Calculated properties

ScInZnSe3 (Cmcm) was studied in r2SCAN, where its mean electronic relative permittivity equals 8.811 and its long-wavelength refractive index (mean over directions) equals 2.968. CdZnSSe (P-4m2) was studied in PBEsol (remark: doubtful), where its mean electronic relative permittivity equals 7.034 and its long-wavelength refractive index (mean over directions) equals 2.652.